Simulation summary

| compound | space group | case | method | remark | result |
|---|---|---|---|---|---|
| PtS (platinum monosulfide) | P4$_{2}$/mmc | +2% biaxial strain in (001), no Poisson relaxation | optB88-vdW | without LO-TO splitting | highest optical phonon frequency at Γ 435 1/cm |
| InHgAsS3 | Cc | - | PBE | - | harmonic mean of the directional hole effective masses 0.592 m_0 |
| FePtPdNi | Pmmm | - | PET-OMat-S (machine-learned potential) | without LO-TO splitting | highest optical phonon frequency at Γ 224 1/cm |
| Mn$_{2}$FeNi$_{3}$ | Pmmm | - | r2SCAN | - | calculated bandgap 0.00 eV |
| Sn4BNS2 | P-3m1 | - | PET-OMat-S (machine-learned potential) | - | formation energy from the elements 0.23 eV atom⁻¹ |
| TiIrO$_{3}$ | R3c | - | rSCAN | doubtful: it includes the strain energy of another functional's geometry | formation energy from the elements -1.85 eV atom⁻¹ |
| Sr$_{2}$TiSnO$_{6}$ | Fm$\bar{3}$m | - | AM05 | doubtful | harmonic mean of the directional hole effective masses 1.116 m_0 |
| TaNb$_{3}$O$_{8}$ | C2/m | +1% uniaxial deformation along [100] | PBE | - | calculated bandgap 0.00 eV |